reaction MoHCp(CO)3* → MoCp(CO)3* + H* on Mo(110) precovered with 1.7 (Cp) per nm², 1.75 nm² cell by harmonic transition-state theory on r2SCAN+rVV10//rev-vdW-DF2 (remark: the same calculation in rev-vdW-DF2 missed its lab check on clean surfaces' barriers; an adsorbed state may be short-lived; it may split as it lands; may be too fast, as any rise to the separated fragments isn't counted) → log₁₀ of the forward rate constant kf (s⁻¹) at 200 °C 13.0, log₁₀ of the forward rate constant kf (s⁻¹) at 300 °C 13.1, log₁₀ of the forward rate constant kf (s⁻¹) at 400 °C 13.0
an As vacancy with added NH near the interface of Al2O3 on As-terminated In0.5Ga0.5As(001), 1.1 Å into the In0.5Ga0.5As from interface 1, the upper As-terminated (001) face of In0.5Ga0.5As against Al2O3 by HSE06 (remark: one site in one model; a metastable level; includes a wider rearrangement of the stack; this method missed its lab check) → 0/-1 trap level above the In₀.₅Ga₀.₅As valence band edge 0.48 eV
amorphous indium gallium zinc oxide with an atomic ratio of In:Ga:Zn = 4:1:1, In atom (bonded to 5 O at 2.06 to 2.30 Å), defect-free, quenched sample 6 by HSE06 on r2SCAN geometries (remark: such values missed their lab check, which had only other elements; a learned potential made the glass) → ¹¹⁵In quadrupole coupling C_Q (eQV_zz/h) -309 MHz
Ge dangling bond (backed by three Ge) with added OH near the Al₂O₃/Ge(001) interface, 0.3 Å into the Ge from interface 1, the upper (001) face of Ge against Al2O3 by r2SCAN (remark: one site in one model; shallow levels aren't counted; a lower structure may be missing; the passivant also bonds to other atoms; includes a wider rearrangement of the stack) → stable charge state throughout the Ge band gap 0.00 e
F-doped InGaZnO₄ (R3m, 1% of O sites, 4.9×10²⁰ cm⁻³), crystal with Ga and Zn in separate layers, periodic array of neutral dopants, site beside 1 Ga and 3 Zn, at the undoped r2SCAN lattice, site symmetry 3m, no spin-orbit coupling by r2SCAN (remark: the same calculation in HSE06 missed its lab check; another form is close in energy, and other methods may prefer it) → optical effective mass for E ∥ c (pure host, rigid bands, equal electron count) 0.355 m0, rigid-band optical mass m*_opt perpendicular to c of the undoped crystal at matched electron density 0.354 m0
4H-silicon carbide [P6₃mc], C self-interstitial next to a vanadium substitutional on Si, 4H polytype, charge +1, C3v symmetry, local vibrational mode: the only one, mainly a stretch of C-C by PBEsol at r2SCAN's lattice (remark: the ground state's spin is unsure) → harmonic vibrational frequency 1580 cm-1
α-cristobalite SiO₂(101) with a single-silanol density of 4.9 nm⁻², band of the torsion of OH bonded to Si (the lower in wavenumber of 2 such; one mode per cell) at the reacting site after the step O-H* + SiMe3(NEt2) → O-SiMe2(NEt2)* + CH4, 1.6 nm² cell by rev-vdW-DF2 (remark: not checked against measurements; the product may have lower forms; less sure, as it couples to atoms that were held) → out-of-plane IR intensity per cell 0.1 km/mol
amorphous SiO₂ capped with amorphous ZrO₂, O atom (bonded to 1 Si at 1.60 Å and 1 Zr at 2.00 Å with an angle of 102°; 2.3 Å from the defect's centre; 1.4 Å into the amorphous SiO2 from the interface) at interstitial H (charge -1; 2.5 Å into the amorphous SiO2 from the interface) in a stack by PBEsol ΔSCF on HSE06 geometries (remark: atoms' shifts narrowly missed their lab check; one small model of the interface; includes this model's interface dipole) → ΔEB(O 1s) referenced to the average line position inside the a-ZrO₂ layer without the defect -0.08 eV, initial-state (IS) core-level shift ΔEIS of O 1s, with the mean binding energy inside the defect-free amorphous ZrO₂ taken as zero -0.92 eV, ΔBE(O 1s), final-state component, w.r.t. avg. BE inside defect-free a-ZrO₂ 0.84 eV